First-principles data

When Ag2InGaTe4 [Fmm2] is calculated with PET-OMAD-S (machine-learned potential), the formation energy is -0.20 eV/atom.

We ran PBE on an atomically thin sheet of CuAlI4 (biaxially strained in plane by +1%) and found that its mean electron effective mass is 0.66 m_e.

Measurements on Ag (Fm-3m) find a shear modulus of 30 GPa (bulk), a Young's modulus of 83 GPa (polycrystal, annealed, commercial purity), a C11 of 124 GPa (fcc, 298 K), a C12 of 89.4 GPa (single crystal) and a C44 of 46 GPa (fcc, single crystal). We ran PBE on fcc Ag and found that its mean Fermi velocity is 13.88 10⁵ m/s, its shear modulus (Hill average) is 27.92 GPa, its Young's modulus (Hill average) is 76.11 GPa, its elastic constant C11 is 112.8 GPa, its elastic constant C12 is 82.70 GPa and its elastic constant C44 is 42.17 GPa.

When Ga2AlN3 [P3m1] (uniaxial [0001] strain of +0.8%) is calculated with revPBE, the volume is 11.9 Å³/atom.

When Hf2TiVN4 [Cmmm] (+1% biaxial strain in the (001) plane) is calculated with SCAN (remark: doubtful), the volume is 10.7 Å³/atom.

When Be6Mn2FeNi20 [Fm-3m] is calculated with PBE, the net magnetic moment is 0.49 μB/atom.

We ran PBE on HfTaNbC3 [P3m1] and found that its formation energy is -0.78 eV/atom.

In the lab, unstrained Te (P3121) shows an electron mass of 0.08 m_e. When trigonal Te [P3121] (+1% biaxial strain in the (0001) plane) is calculated with r2SCAN, the mean electron effective mass is 0.11 m_e.